First-principles data

| formula | symmetry | system | functional | remark | result |
|---|---|---|---|---|---|
| Cr2MnSe4 | P-1, no. 2 | neutral missing manganese atom, 28-atom cell | LDA | doubtful: the moment doesn't fit the electron count, so bands are partly filled on this k-mesh | net spin moment of the cell 3.35 μB; largest spin moment on one atom 4.174 μB |
| AgBaF5 | P-1, no. 2 | neutral missing fluorine atom (site 2 of 5), 28-atom cell | PBEsol | - | net spin moment of the cell 1 μB; largest spin moment on one atom 0.459 μB |
| W3VS5Se3 | P3m1 | neutral S vacancy (site 5 of 5), 36-atom cell | HSE06+D3(BJ) | - | net spin moment of the cell 3.009 μB; largest spin moment on one atom 1.124 μB |
| GaBiO3 | P-1, no. 2 | neutral missing bismuth atom, 30-atom cell | r2SCAN | - | net spin moment of the cell 3 μB; largest spin moment on one atom 0.811 μB |
| CaIrO3-type magnesium metagermanate | - | substitutional copper impurity at the germanium site, 1 in 6 | r2SCAN | - | net spin moment of the cell 1 μB; largest spin moment on one atom 0.541 μB |
| Cu3Nb2O8 | P-1 | Ga substituting for Nb, 1 in 4 | HSE06 | not the ground state; doubtful: two programs disagree under PBEsol | net spin moment of the cell 4 μB |
| ZrW2O8 | Pmn21 | Cl substituting for O (site 4 of 6), 1 in 32 | PBEsol | - | net spin moment of the cell 1 μB; largest spin moment on one atom 0.265 μB |
| Ti5O9 | P-1, no. 2 | substitutional magnesium impurity at the titanium site (site 1 of 6), 1 in 10 | HSE12s | - | net spin moment of the cell 2 μB; largest spin moment on one atom 0.610 μB |
| AlN | Fm-3m | Fe substituting for Al, 1 in 16 | BEEF-vdW | - | net spin moment of the cell 5 μB; largest spin moment on one atom 3.791 μB |
| ordered Ba0.5Sr0.5CuSF | P4mm, no. 99 | neutral missing copper atom, 32-atom cell | RS-DDH | doubtful | net spin moment of the cell 0.000 μB; largest spin moment on one atom 0.000 μB |
| ordered In0.75Ga0.25Se | R3m, no. 160 | substitutional tin impurity at the indium site (site 2 of 3), 1 in 12 | r²SCAN+D3(BJ) | doubtful: the moment doesn't fit the electron count, so bands are partly filled on this k-mesh | net spin moment of the cell 0.693 μB; largest spin moment on one atom 0.098 μB |
| InGaZnO4 | R3m | Rh substituting for Zn, 1 in 7 | SOGGA | doubtful: the moment doesn't fit the electron count, so bands are partly filled on this k-mesh | net spin moment of the cell 1.222 μB; largest spin moment on one atom 0.946 μB |